Simulation summary

[HSE06] TiVGe (space group I4/mmm, No. 139) (remark: doubtful: it includes the strain energy of another functional's geometry): structural energy difference relative to the P4/nmm form = 5.60 meV per atom
[PET-MAD-S 1.6 (machine-learned potential)] LuSeF (space group Cmcm, No. 63): structural energy difference relative to the P4/nmm form = -57.86 meV per atom
[HSE06] ZrTaSi (space group I4/mmm, No. 139) (remark: doubtful: it includes the strain energy of another functional's geometry): structural energy difference relative to the P4/nmm form = -1.37 meV per atom
[PBEsol+D3(BJ)] LaSF (space group P6_3/mmc, No. 194): structural energy difference relative to the P4/nmm form = 40.46 meV per atom
[optB88-vdW] WAl (space group Pm-3m, No. 221) (remark: doubtful: it includes the strain energy of another functional's geometry): structural energy difference relative to the P4/nmm form = 447.0 meV per atom
[AM05] TiAg2 (space group P6/mmm, No. 191) (remark: doubtful: it includes the strain energy of another functional's geometry): structural energy difference relative to the P4/nmm form = 92.44 meV per atom
[HSE06] Ta2Pd (space group I4/mcm, No. 140) (remark: doubtful: it includes the strain energy of another functional's geometry): structural energy difference relative to the P4/nmm form = 179.4 meV per atom
[TM] zinc-blende InBi (remark: doubtful): structural energy difference relative to the P4/nmm form = 165.8 meV per atom
[HSE12s] TaVGe (space group I4/mmm, No. 139) (remark: doubtful: it includes the strain energy of another functional's geometry): structural energy difference relative to the P4/nmm form = 14.49 meV per atom
[WC] IrB (space group P-6m2, No. 187) (remark: doubtful: it includes the strain energy of another functional's geometry): structural energy difference relative to the P4/nmm form = -8.91 meV per atom